r2SCAN meta-GGA run on rhombohedral SrHfO₃ (R3̄c), point defect Nb_{Hf}, 1 out of 6 finished: total spin moment per cell = 1 μB, maximum atom-resolved spin moment = 0.515 μB
HISS run on rhombohedral NiPbF₆ (R3̄), (101̄0)-oriented surface, film thickness 6.0 Å finished: electron affinity (EA) = 6.52 eV